First-principles data

silicon-rich amorphous SiN:H containing 13 at.% hydrogen (modeled as Si52N56H16), one Ar atom, at one cell's lowest site, centred 2.22 Å from the nearest atom of the undisturbed glass, closest contact Ar to H 2.39 Å, at rest by r2SCAN+rVV10 (remark: the glass is a bond-switching model) → net Bader charge of the argon atom -0.03 e, largest shift in position of a host atom 0.22 Å, distortion energy of the glass matrix 0.06 eV
interstitial H in amorphous In-Sn oxide (In:Sn = 9:1), 153-atom sample no. 6, Fermi level at the conduction band minimum, against ½H2 by HISS (remark: a learned potential made the glass; not checked against measurements) → formation energy at the most stable site in charge state +1 -1.64 eV, minimum formation energy across sites in the -1 charge state, excluding non-hydride configurations at -1 0.81 eV
polar orthorhombic HfO2 (space group Pca2_1) with 6.25% of the cations replaced by Sc and 3.12% of the anions replaced by H, stress-free, one quasi-random Hf30Sc2O62H2 cell by DFT (LDA) (remark: not checked against measurements) → a-axis lattice constant 5.172 Å, b lattice parameter 4.974 Å, c lattice parameter 5.000 Å
a-InGaZnO4, reaction Ga-O + NH3 → Ga-NH2 + H-O of one molecule with one Ga-O bond, at one 1.84 Å bond picked as typical, with the attacked Ga bonded to 4 O, and the leaving O to 2 Ga and 1 Zn at angles of 115° and 122° to the bond, before the molecule comes by r2SCAN+rVV10 (remark: a learned potential made the glass) → net Bader charge of the gallium atom under attack 1.90 e, q_Bader(leaving O) -1.29 e
amorphous In-Zn oxide (In:Zn = 1:1), interstitial H (charge 0; as H on metal; nearest metals Zn at 1.8 Å, Zn at 1.8 Å, Zn at 2.9 Å, Zn at 3.1 Å and In at 3.6 Å) by hybrid DFT (HSE06) (remark: not checked against measurements; a learned potential made the glass) → −U/2 with U = E(q+1) + E(q−1) − 2E(q), positive if this form is never stable, counting only the hydride at -1 2.07 eV
tetragonal GeO2, zinc atom occupying a germanium lattice site, charge +1, spin 3/2, about C2h symmetry, nucleus: O with 2 Ge at 1.86 Å and 1 Zn at 1.95 Å, 2.84 Å from the atom with the most spin, mean of 2 alike by DD-PBE0 on HSE06 geometries → isotropic hyperfine parameter a for ¹⁷O -12.9 MHz, ¹⁷O anisotropic HFCC A_aniso (A∥ = A_iso + 2A_aniso) -7.67 MHz, ¹⁷O CQ 8.51 MHz, ∫(ρ↑ − ρ↓) dV over the atom's Voronoi cell 0.150 electrons
a Ga dangling bond (backed by two As and one O) with added F near the interface of Al2O3 on Ga-terminated GaAs(001), 0.7 Å into the GaAs from interface 1, the upper cation-terminated (001) face of GaAs against Al2O3 by hybrid DFT (HSE06) (remark: one site in one model; the site was built around H, so may be tight; a lower structure may be missing; the passivant also bonds to other atoms; not checked against measurements) → passivation reaction energy Er (products minus reactants) using F2 molecules as the reference, with the Fermi level halfway between the GaAs band edges -4.46 eV, energy of passivation by HF with release of 1/2 H2 (exothermic if negative), Fermi level at mid-gap of GaAs -1.55 eV
monoclinic HfO2, lithium interstitial next to a nitrogen atom occupying an oxygen lattice site, charge +1, spin 1/2, on the O site with 3 Hf at a mean 2.08 Å, about C1 symmetry, nucleus: Hf with 6 O at 2.07 to 2.23 Å, 1 N at 2.15 Å and 1 Li at 2.46 Å, 2.15 Å from the atom with the most spin by r2SCAN on HSE06 geometries (remark: this charge is never the stable one; the isotropic part lacks core polarization) → isotropic hyperfine coupling constant of ¹⁷⁷Hf -19.6 MHz, ¹⁷⁷Hf anisotropic hyperfine parameter b (A∥ = a + 2b) -0.90 MHz
a Si dangling bond (backed by three N) with added OH near the interface of Si3N4 on the polar faces of Al0.25Ga0.75N, 1.0 Å into the amorphous Si3N4 from interface 2, the N face, (000-1), of Al0.25Ga0.75N against Si3N4 by DFT (r2SCAN) (remark: one site in one model; the site was built around H, so may be tight; a lower structure may be missing; not checked against measurements) → passivation ΔE referenced to molecular O2 and H2, midgap Fermi level of Al0.25Ga0.75N, negative if exothermic -4.11 eV, energy of passivation by H2O with release of 1/2 H2 (exothermic if negative), Fermi level at mid-gap of Al0.25Ga0.75N -1.62 eV
Mn located at the Σ5 (001) twist grain boundary of bcc Mo, one solute atom per 0.99 nm² by RPBE (remark: only its sign in r2SCAN was checked against measurements) → Rice-Wang change in work of separation per solute atom, solute left in its as-cleaved position (negative if embrittling) -0.06 eV
Au2 Ca1 in Imma, No. 74 by r2SCAN+SOC (remark: not checked against measurements) → specific Sharvin conductance, (001) plane 0.473 ×10¹⁵ S/m², specific Sharvin conductance, (100) plane 0.514 ×10¹⁵ S/m², specific Sharvin conductance, (010) plane 0.361 ×10¹⁵ S/m², specific Sharvin conductance, (110) plane 0.507 ×10¹⁵ S/m², specific Sharvin conductance, (101) plane 0.510 ×10¹⁵ S/m², specific Sharvin conductance, (011) plane 0.421 ×10¹⁵ S/m²
NbC in Fm-3m, In on Nb's site by PBEsol on r2SCAN geometries (remark: not checked against measurements; the ideal crystal is unstable in this method) → dissolution energy of In with elemental bulk In and Nb as reference states 5.16 eV